{"formula": "As2 Ca1 O6", "sg": "P-31m", "xc": "r²SCAN", "shear modulus [GPa]": 73, "Young's modulus [GPa]": 185}
{"formula": "α-dysprosium sesquisulfide", "xc": "r²SCAN", "shear modulus [GPa]": 42, "Young's modulus [GPa]": 108}
{"formula": "Ge3 Y1", "sg": "Cmcm", "xc": "r²SCAN", "shear modulus [GPa]": 58, "Young's modulus [GPa]": 140}
{"formula": "O3 Ra1 Ti1", "sg": "R3m", "xc": "r2SCAN+rVV10", "shear modulus [GPa]": 40, "Young's modulus [GPa]": 107}
{"formula": "C7 Nb10", "sg": "C2/m", "xc": "r²SCAN", "shear modulus [GPa]": 138, "Young's modulus [GPa]": 346}
{"formula": "α-cuprous tetrachloroaluminate", "xc": "r²SCAN", "shear modulus [GPa]": 8, "Young's modulus [GPa]": 20}
{"formula": "Bi3 Nd5", "sg": "P63/mcm", "xc": "r2SCAN+rVV10", "shear modulus [GPa]": 32, "Young's modulus [GPa]": 83}
{"formula": "Co1 Ni5 Ti2", "sg": "Cmcm", "xc": "r²SCAN", "shear modulus [GPa]": 105, "Young's modulus [GPa]": 268}
{"formula": "Zn3N2", "sg": "Ia-3", "xc": "r2SCAN+rVV10", "shear modulus [GPa]": 66, "Young's modulus [GPa]": 174}
{"formula": "AgSc5S8", "sg": "C2/m", "xc": "r²SCAN", "shear modulus [GPa]": 41, "Young's modulus [GPa]": 102}
{"formula": "Al2 O6 W1", "sg": "P42/mnm", "xc": "r2SCAN+rVV10", "shear modulus [GPa]": 144, "Young's modulus [GPa]": 362}
{"formula": "Tl2Cu2GeSe4", "sg": "Ibam", "xc": "r2SCAN+rVV10", "shear modulus [GPa]": 15, "Young's modulus [GPa]": 40}